HfI4 adsorbed on a full inhibitor layer of bis(dimethylamino)dimethylsilane (bound by SiMe2(NMe2)2 → SiC6H17N2* + ½ H2; 1.9 per nm²), less one molecule per cell, on bare (0001) face of ruthenium (surface cell area 1.57 nm²) was studied in transition-state theory on optB88-vdW//r2SCAN+rVV10 (remark: not checked against measurements; with estimated vibrations), where its Arrhenius activation energy of molecular desorption (250 °C) equals 3.57 eV, its log10 of the rate constant of molecular desorption in s⁻¹ (150 °C) equals -24.0, its log10 of the rate constant of molecular desorption in s⁻¹ (250 °C) equals -15.9 and its log10 of the rate constant of molecular desorption in s⁻¹ (350 °C) equals -10.4.
Trimethylaluminium adsorbed on a full inhibitor layer of butanethiol (bound by BuSH → C4H9S* + ½ H2; 6.1 per nm²), less one molecule per cell, on bare W(110) (1.48 nm² cell) was studied in transition-state theory on optB88-vdW//r2SCAN+rVV10 (remark: not checked against measurements; the reference layer relaxed to a lower form; with estimated vibrations), where its Arrhenius activation energy of molecular desorption (250 °C) equals 0.43 eV, its log10 of the rate constant of molecular desorption in s⁻¹ (150 °C) equals 10.7, its log10 of the rate constant of molecular desorption in s⁻¹ (250 °C) equals 11.7 and its log10 of the rate constant of molecular desorption in s⁻¹ (350 °C) equals 12.4.
TiCl4 adsorbed on a full inhibitor layer of acetylacetone (enol) (bound by Hacac + OH* → C5H7O2* + H2O; 2.0 per nm²) on amorphous TiO2 with 4.1 OH per nm² (1.46 nm² cell) was studied in transition-state theory on optB88-vdW//r2SCAN+rVV10 (remark: not checked against measurements; one patch of a glass that a learned potential made; with estimated vibrations), where its Arrhenius activation energy of molecular desorption (250 °C) equals 1.21 eV, its log10 of the rate constant of molecular desorption in s⁻¹ (150 °C) equals 3.2, its log10 of the rate constant of molecular desorption in s⁻¹ (250 °C) equals 6.0 and its log10 of the rate constant of molecular desorption in s⁻¹ (350 °C) equals 7.8.
HfCl4 adsorbed on a full inhibitor layer of phenol (bound by phenol → C6H5O* + H*; 1.7 per nm²) on amorphous Si3N4 surface with 4.3 NH2 nm⁻² and 4.3 NH nm⁻² (surface cell area 1.16 nm²) was studied in transition-state theory on HSE06-D3(BJ)//r2SCAN+rVV10 (remark: not checked against measurements; one patch of a glass that a learned potential made; the slab has a lower form; with estimated vibrations), where its Arrhenius activation energy of molecular desorption (250 °C) equals 2.23 eV, its log10 of the rate constant of molecular desorption in s⁻¹ (150 °C) equals -7.8, its log10 of the rate constant of molecular desorption in s⁻¹ (250 °C) equals -2.7 and its log10 of the rate constant of molecular desorption in s⁻¹ (350 °C) equals 0.7.
(1-ethyl-1,4-cyclohexadiene)(ethylbenzene)ruthenium adsorbed on amorphous Al2O3 bearing 7.2 fluorine atoms per square nanometer (surface cell area 1.11 nm²) was studied in transition-state theory on HSE06-D3(BJ)//r2SCAN+rVV10 (remark: not checked against measurements; one patch of a glass that a learned potential made; the slab has a lower form), where its Arrhenius activation energy of molecular desorption (250 °C) equals 1.45 eV, its log10 of the rate constant of molecular desorption in s⁻¹ (150 °C) equals 1.7, its log10 of the rate constant of molecular desorption in s⁻¹ (250 °C) equals 5.0, its log10 of the rate constant of molecular desorption in s⁻¹ (350 °C) equals 7.2 and its log10 of the rate constant of molecular desorption in s⁻¹ (450 °C) equals 8.8.
MoO2Cl2 adsorbed on a full inhibitor layer of (dimethylamino)trimethylsilane (bound by SiMe3(NMe2) + F* → C2H6N* + SiC3H9F; 2.5 per nm²) on amorphous HfO2 with 6.7 F per nm² (1.19 nm² cell) was studied in transition-state theory on ωB97M-V//r2SCAN+rVV10 (remark: not checked against measurements; one patch of a glass that a learned potential made; the slab has a lower form; with estimated vibrations), where its Arrhenius activation energy of molecular desorption (400 °C) equals 1.20 eV, its log10 of the rate constant of molecular desorption in s⁻¹ (250 °C) equals 6.4, its log10 of the rate constant of molecular desorption in s⁻¹ (400 °C) equals 9.0 and its log10 of the rate constant of molecular desorption in s⁻¹ (550 °C) equals 10.6.
MoCl5 adsorbed on θ-TaN(0001) (full NH layer at the lattice positions of the next N) (surface cell area 0.89 nm²) was studied in transition-state theory on rev-vdW-DF2//r2SCAN+rVV10 (remark: not checked against measurements; crowded by its periodic images; includes a change of the surface's moments; its electronic state is in doubt; the adsorbed molecule is an ion), where its Arrhenius activation energy of molecular desorption (250 °C) equals 1.37 eV, its log10 of the rate constant of molecular desorption in s⁻¹ (150 °C) equals 0.5, its log10 of the rate constant of molecular desorption in s⁻¹ (250 °C) equals 3.7, its log10 of the rate constant of molecular desorption in s⁻¹ (350 °C) equals 5.8 and its log10 of the rate constant of molecular desorption in s⁻¹ (450 °C) equals 7.3.
Within transition-state theory on rev-vdW-DF2//r2SCAN+rVV10, tetrakis(dimethylamido)hafnium adsorbed on a full inhibitor layer of acetylacetone (enol) (bound by Hacac + OH* → C5H7O2* + H2O; 2.5 per nm²) on disordered RuO2 adlayer on Ru(0001) with surface OH coverage of 3.8 per nm² (model of native RuOx on Ru) (surface cell area 1.57 nm²) (remark: not checked against measurements; its electronic state is in doubt; one patch of a glass that a learned potential made; with estimated vibrations) is found to have a Arrhenius activation energy of molecular desorption (250 °C) of 1.03 eV, a log10 of the rate constant of molecular desorption in s⁻¹ (150 °C) of 9.9 and a log10 of the rate constant of molecular desorption in s⁻¹ (250 °C) of 12.3.
MoCl5 adsorbed on a full inhibitor layer of acetone (bound by acetone → C3H5O* + ½ H2; 3.4 per nm²), less one molecule per cell, on bare TiN(100) (1.78 nm² cell) was studied in transition-state theory on rev-vdW-DF2//r2SCAN+rVV10 (remark: not checked against measurements; with estimated vibrations), where its Arrhenius activation energy of molecular desorption (400 °C) equals 3.36 eV, its log10 of the rate constant of molecular desorption in s⁻¹ (250 °C) equals -13.1, its log10 of the rate constant of molecular desorption in s⁻¹ (400 °C) equals -5.9 and its log10 of the rate constant of molecular desorption in s⁻¹ (550 °C) equals -1.3.
Bis(acetylacetonato)dioxomolybdenum adsorbed on Si(100)-(2×1), with one H on each dimer atom (2.36 nm² cell) was studied in transition-state theory on rev-vdW-DF2//r2SCAN+rVV10 (remark: not checked against measurements), where its Arrhenius activation energy of molecular desorption (250 °C) equals 0.65 eV, its log10 of the rate constant of molecular desorption in s⁻¹ (150 °C) equals 10.0, its log10 of the rate constant of molecular desorption in s⁻¹ (250 °C) equals 11.5 and its log10 of the rate constant of molecular desorption in s⁻¹ (350 °C) equals 12.5.
(1,3-cyclohexadiene)(methylcyclopentadienyl)iridium adsorbed on amorphous SiO2 with 4.1 OH/nm² (surface cell area 1.45 nm²) was studied in transition-state theory on optB88-vdW//r2SCAN+rVV10 (remark: not checked against measurements; one patch of a glass that a learned potential made; the slab has a lower form), where its Arrhenius activation energy of molecular desorption (250 °C) equals 1.17 eV, its log10 of the rate constant of molecular desorption in s⁻¹ (150 °C) equals 4.0, its log10 of the rate constant of molecular desorption in s⁻¹ (250 °C) equals 6.7, its log10 of the rate constant of molecular desorption in s⁻¹ (350 °C) equals 8.5 and its log10 of the rate constant of molecular desorption in s⁻¹ (450 °C) equals 9.8.
HfCl4 adsorbed on a full inhibitor layer of 1-hexene (bound by BuCHCH2 → C6H11* + ½ H2; 2.7 per nm²) on bare (111) face of copper (surface cell area 1.48 nm²) was studied in transition-state theory on rev-vdW-DF2//r2SCAN+rVV10 (remark: not checked against measurements; with estimated vibrations), where its Arrhenius activation energy of molecular desorption (250 °C) equals 0.40 eV, its log10 of the rate constant of molecular desorption in s⁻¹ (150 °C) equals 11.6 and its log10 of the rate constant of molecular desorption in s⁻¹ (250 °C) equals 12.6.
Within transition-state theory on rev-vdW-DF2//r2SCAN+rVV10, MoO2Cl2 adsorbed on a full inhibitor layer of aniline (bound by aniline → C6H6N* + H*; 4.5 per nm²), less one molecule per cell, on bare TiSi2(001) in the C54 phase (surface cell area 1.57 nm²) (remark: not checked against measurements; a ligand has nearly transferred in the adsorbed state; the slab has a lower form; with estimated vibrations) is found to have a Arrhenius activation energy of molecular desorption (400 °C) of 2.17 eV, a log10 of the rate constant of molecular desorption in s⁻¹ (250 °C) of -1.7, a log10 of the rate constant of molecular desorption in s⁻¹ (400 °C) of 3.0 and a log10 of the rate constant of molecular desorption in s⁻¹ (550 °C) of 5.9.
MoCl5 adsorbed on hydroxylated rutile SnO2(110), with 4.7 terminal OH and 4.7 bridging OH per nm² (surface cell area 1.29 nm²) was studied in transition-state theory on optB88-vdW//r2SCAN+rVV10 (remark: not checked against measurements; includes a surface proton's move; sensitive to the slab's thickness), where its Arrhenius activation energy of molecular desorption (250 °C) equals 1.83 eV, its log10 of the rate constant of molecular desorption in s⁻¹ (150 °C) equals -3.9, its log10 of the rate constant of molecular desorption in s⁻¹ (250 °C) equals 0.3, its log10 of the rate constant of molecular desorption in s⁻¹ (350 °C) equals 3.1 and its log10 of the rate constant of molecular desorption in s⁻¹ (450 °C) equals 5.2.
Within transition-state theory on r2SCAN+rVV10, dicarbonyl(cyclopentadienyl)cobalt adsorbed on a full inhibitor layer of (dimethylamino)trimethylsilane (bound by SiMe3(NMe2) → SiC5H14N* + ½ H2; 2.0 per nm²) on bare Co(0001) (1.47 nm² cell) (remark: not checked against measurements; with estimated vibrations) is found to have a Arrhenius activation energy of molecular desorption (250 °C) of 1.78 eV, a log10 of the prefactor of molecular desorption in s⁻¹ (250 °C) of 18.7, a log10 of the rate constant of molecular desorption in s⁻¹ (150 °C) of -2.6, a log10 of the rate constant of molecular desorption in s⁻¹ (250 °C) of 1.5 and a log10 of the rate constant of molecular desorption in s⁻¹ (350 °C) of 4.3.
(1,3-cyclohexadiene)(p-cymene)ruthenium adsorbed on bare (110) face of molybdenum (surface cell area 1.12 nm²) was studied in transition-state theory on r2SCAN+rVV10 (remark: crowded by its periodic images; the adsorbed molecule has a nearly broken bond), where its Arrhenius activation energy of molecular desorption (250 °C) equals 5.55 eV, its log10 of the prefactor of molecular desorption in s⁻¹ (250 °C) equals 20.3, its log10 of the rate constant of molecular desorption in s⁻¹ (150 °C) equals -45.9, its log10 of the rate constant of molecular desorption in s⁻¹ (250 °C) equals -33.2, its log10 of the rate constant of molecular desorption in s⁻¹ (350 °C) equals -24.6 and its log10 of the rate constant of molecular desorption in s⁻¹ (450 °C) equals -18.5.
Within transition-state theory on rev-vdW-DF2//r2SCAN+rVV10, MoO2Cl2 adsorbed on a full inhibitor layer of butylphosphonic acid (bound by BuPO3H2 → PC4H10O3* + H*; 2.8 per nm²) on (0001) surface of wurtzite CoO bearing 5.7 bridging OH groups per square nanometre, representing cobalt native oxide (surface cell area 1.40 nm²) (remark: not checked against measurements; this method nearly closes the oxide's gap; with estimated vibrations) is found to have a Arrhenius activation energy of molecular desorption (400 °C) of 0.91 eV, a log10 of the rate constant of molecular desorption in s⁻¹ (250 °C) of 10.2 and a log10 of the rate constant of molecular desorption in s⁻¹ (400 °C) of 12.2.
Within transition-state theory on r2SCAN+rVV10, bis(ethylcyclopentadienyl)ruthenium adsorbed on a full inhibitor layer of aniline (bound by aniline → C6H6N* + ½ H2; 2.4 per nm²), less one molecule per cell, on bare (110) face of tantalum (surface cell area 1.23 nm²) (remark: not checked against measurements; with estimated vibrations) is found to have a Arrhenius activation energy of molecular desorption (250 °C) of 2.67 eV, a log10 of the prefactor of molecular desorption in s⁻¹ (250 °C) of 18.0, a log10 of the rate constant of molecular desorption in s⁻¹ (150 °C) of -13.9, a log10 of the rate constant of molecular desorption in s⁻¹ (250 °C) of -7.8 and a log10 of the rate constant of molecular desorption in s⁻¹ (350 °C) of -3.7.
H2 adsorbed on AlN(0001), with NH2 on three in four of the top Al atoms and NH3 on the rest, carrying the product of Mo(cht)(CO)3 → Mo(cht)(CO)2* + CO (surface cell area 1.00 nm²) was studied in transition-state theory on ωB97M-V//r2SCAN+rVV10 (remark: not checked against measurements; the polar slab has an unscreened field), where its Arrhenius activation energy of molecular desorption (250 °C) equals 0.01 eV, its log10 of the rate constant of molecular desorption in s⁻¹ (150 °C) equals 12.2, its log10 of the rate constant of molecular desorption in s⁻¹ (250 °C) equals 12.3, its log10 of the rate constant of molecular desorption in s⁻¹ (350 °C) equals 12.3 and its log10 of the rate constant of molecular desorption in s⁻¹ (450 °C) equals 12.3.
H2O adsorbed on a full inhibitor layer of bis(dimethylamino)dimethylsilane (bound by SiMe2(NMe2)2 + H* → SiC4H12N* + C2H7N; 2.0 per nm²) on native oxide of molybdenum, modeled as amorphous MoO3 with 4.1 OH per nm² (surface cell area 1.46 nm²) was studied in transition-state theory on HSE06-D3(BJ)//r2SCAN+rVV10 (remark: r2SCAN+rVV10 missed its lab check on layers' densities and losses; one patch of a glass that a learned potential made), where its Arrhenius activation energy of molecular desorption (250 °C) equals 0.70 eV, its log10 of the rate constant of molecular desorption in s⁻¹ (150 °C) equals 8.2, its log10 of the rate constant of molecular desorption in s⁻¹ (250 °C) equals 9.8, its log10 of the rate constant of molecular desorption in s⁻¹ (350 °C) equals 10.8 and its log10 of the rate constant of molecular desorption in s⁻¹ (450 °C) equals 11.6.
Within transition-state theory on optB88-vdW//r2SCAN+rVV10, HfCl4 adsorbed on a full inhibitor layer of (dimethylamino)trimethylsilane (bound by SiMe3(NMe2) + H* → SiC3H9* + C2H7N; 2.8 per nm²), less one molecule per cell, on hydroxylated wurtzite ZnO(0001), with 5.6 bridging OH per nm² (1.44 nm² cell) (remark: not checked against measurements; the polar slab has an unscreened field; with estimated vibrations) is found to have a Arrhenius activation energy of molecular desorption (250 °C) of 3.40 eV, a log10 of the rate constant of molecular desorption in s⁻¹ (150 °C) of -22.6, a log10 of the rate constant of molecular desorption in s⁻¹ (250 °C) of -14.8 and a log10 of the rate constant of molecular desorption in s⁻¹ (350 °C) of -9.6.
Within transition-state theory on optB88-vdW//r2SCAN+rVV10, tricarbonyl(trimethylenemethane)ruthenium adsorbed on a full inhibitor layer of ethanol (bound by EtOH + OH* → C2H5O* + H2O; 4.5 per nm²), less one molecule per cell, on hydroxylated monoclinic ZrO2(-111), with 4.5 bridging OH per nm² (1.33 nm² cell) (remark: not checked against measurements; with estimated vibrations) is found to have a Arrhenius activation energy of molecular desorption (250 °C) of 0.94 eV, a log10 of the rate constant of molecular desorption in s⁻¹ (150 °C) of 6.2, a log10 of the rate constant of molecular desorption in s⁻¹ (250 °C) of 8.4 and a log10 of the rate constant of molecular desorption in s⁻¹ (350 °C) of 9.8.
Within transition-state theory on r2SCAN+rVV10, bis(ethylcyclopentadienyl)ruthenium adsorbed on Si-OH/Ge-H-terminated Si0.5Ge0.5(100), every dimer having OH on its Si and H on its Ge, on alternate sides of the row (surface cell area 1.22 nm²) (remark: not checked against measurements; one random arrangement of the alloy) is found to have a Arrhenius activation energy of molecular desorption (250 °C) of 0.88 eV, a log10 of the prefactor of molecular desorption in s⁻¹ (250 °C) of 17.5, a log10 of the rate constant of molecular desorption in s⁻¹ (150 °C) of 7.0, a log10 of the rate constant of molecular desorption in s⁻¹ (250 °C) of 9.0, a log10 of the rate constant of molecular desorption in s⁻¹ (350 °C) of 10.4 and a log10 of the rate constant of molecular desorption in s⁻¹ (450 °C) of 11.3.